DFT (r2SCAN) predicts that hexagonal GeSn2Sr6 (space group P-62m, No. 189) has a N(E_F) with SOC of 0.015 per eV per atom.

DFT (r2SCAN) gives orthorhombic Ir5RhTi2 (space group Pbam, No. 55) a N(E_F) with SOC of 0.70 per eV per atom and an E_coh with spin-orbit coupling of 6.58 eV per atom.

DFT (r2SCAN) gives Mg2Sn3 (space group Imma) a N(E_F) with SOC of 0.39 per eV per atom.

DFT (r2SCAN) gives hexagonal Ga2IrPdTi2 (space group P-6m2, No. 187) a N(E_F) with SOC of 0.70 per eV per atom.

DFT (r2SCAN) gives TiIrP (space group P21/m) a N(E_F) with SOC of 0.35 per eV per atom and an E_coh with spin-orbit coupling of 5.90 eV per atom.

r2SCAN+rVV10 predicts that V2TeSe3 (space group Pm) has a N(E_F) with SOC of 0.41 per eV per atom.

DFT (r2SCAN) predicts that monoclinic Co7IrNi2 (space group C2/m, No. 12) has a N(E_F) with SOC of 0.99 per eV per atom and an E_coh with spin-orbit coupling of 4.75 eV per atom.

DFT (r2SCAN) gives Ti2CoIr2AgAl2 (space group P-4m2) a N(E_F) with SOC of 0.56 per eV per atom.

DFT (r2SCAN) predicts that tetragonal Ga6Yb (space group P4/nbm, No. 125) has a N(E_F) with SOC of 0.55 per eV per atom.

DFT (r2SCAN) gives tetragonal AuLa4Pt2 (space group I41/amd, No. 141) a N(E_F) with SOC of 1.00 per eV per atom.

DFT (r2SCAN) predicts that Y8IrCu2 (space group C2/m) has a N(E_F) with SOC of 0.65 per eV per atom and an E_coh with spin-orbit coupling of 4.53 eV per atom.

DFT (r2SCAN) predicts that AgBi2TeO8 (space group C2/m) has a N(E_F) with SOC of 0.28 per eV per atom.

r2SCAN+rVV10 gives monoclinic NpRhS3Tl (space group P21/m, No. 11) a N(E_F) with SOC of 0.38 per eV per atom.

DFT (r2SCAN) predicts that monoclinic La5Pt (space group Cm, No. 8) has a N(E_F) with SOC of 0.94 per eV per atom and an E_coh with spin-orbit coupling of 4.45 eV per atom.

DFT (r2SCAN) predicts that monoclinic Al7Pt4Sc3 (space group C2/m, No. 12) has a N(E_F) with SOC of 0.44 per eV per atom and an E_coh with spin-orbit coupling of 5.15 eV per atom.

DFT (r2SCAN) gives orthorhombic Ce2Pd9Sb3 (space group Cmcm, No. 63) a N(E_F) with SOC of 0.54 per eV per atom.

r2SCAN+rVV10 gives tetragonal CTe4Y5 (space group I4, No. 79) a N(E_F) with SOC of 0.61 per eV per atom.

DFT (r2SCAN) predicts that tetragonal AuLa3Ru2 (space group P4/mmm, No. 123) has a N(E_F) with SOC of 0.38 per eV per atom.

DFT (r2SCAN) gives monoclinic Pd8Sn2Zr (space group C2/m, No. 12) a N(E_F) with SOC of 0.42 per eV per atom.

DFT (r2SCAN) predicts that tetragonal Co2IrRuTa2Zn2 (space group P-4m2, No. 115) has a N(E_F) with SOC of 0.28 per eV per atom and an E_coh with spin-orbit coupling of 5.34 eV per atom.

DFT (r2SCAN) gives orthorhombic Ag5IrY6 (space group Cmmm, No. 65) a N(E_F) with SOC of 0.63 per eV per atom.

DFT (r2SCAN) predicts that rhombohedral Au2Pd7Y3 (space group R-3m, No. 166) has a N(E_F) with SOC of 0.42 per eV per atom.

DFT (r2SCAN) gives tetragonal Au4Cd2Sr (space group I4/mmm, No. 139) a N(E_F) with SOC of 0.24 per eV per atom.

DFT (r2SCAN) gives SrCaZn2Sn2 (space group P-3m1) a N(E_F) with SOC of 0.11 per eV per atom.